DFT results

According to r²SCAN, the 12 Ga atoms in amorphous In-Ga-Zn-O (In:Ga:Zn = 2:1:3) (quenched structure 6, no defects) (remark: not checked against measurements; a learned potential made the glass) has an initial-state Ga 1s core-electron binding energy (CEBE) relative to the mean of all Ga atoms, averaged across the 8 with bonds to 4 O of 0.11 eV and an initial-state Ga 1s core-electron binding energy (CEBE) relative to the mean of all Ga atoms, averaged across the 4 with bonds to 5 O of -0.21 eV. At the r²SCAN level, the 60 Ga atoms in Ga-Zn-O in the amorphous phase (Ga:Zn at. ratio 5:1) (quenched structure 7, no defects) (remark: not checked against measurements; a learned potential made the glass) shows an initial-state Ga 1s core-electron binding energy (CEBE) relative to the mean of all Ga atoms, averaged across the 41 with bonds to 4 O of 0.01 eV, an initial-state Ga 1s core-electron binding energy (CEBE) relative to the mean of all Ga atoms, averaged across the 16 with bonds to 5 O of 0.06 eV and an initial-state Ga 1s core-electron binding energy (CEBE) relative to the mean of all Ga atoms, averaged across the 3 with bonds to 6 O of -0.41 eV.